Calculated properties

Formula, Space group, Theory, ⟨ħω_p⟩ [eV]
PtBa₄, Cmmm, "r2SCAN+rVV10, from the Fermi surface", 2.06
VTiH₃, R3m, "r2SCAN, from the Fermi surface", 2.12
SnIn₄, R3̄m, "r2SCAN+rVV10, from the Fermi surface", 9.56
Po2Te, P4/mmm, "r2SCAN, from the Fermi surface", 10.21
W₂Sc₂Sr₂BaKO₁₂, P4̄m2, "r2SCAN+rVV10, from the Fermi surface", 2.44
Ba₃P, P6₃/mcm, "r2SCAN+rVV10, from the Fermi surface", 1.63
InTi₂N, P6₃/mmc, "r2SCAN, from the Fermi surface", 3.33
CuYBa₂, Cmcm, "r2SCAN, from the Fermi surface", 1.70
Pb2Sn2O7, Fd-3m, "r2SCAN+rVV10, from the Fermi surface", 0.35
Sc3Se2S2, C2/m, "r2SCAN+rVV10, from the Fermi surface", 3.16
NiAs-type SnIr, P6₃/mmc, "r2SCAN, from the Fermi surface", 6.43
AlFe₅Si₄, P4/mmm, "r2SCAN, from the Fermi surface", 4.02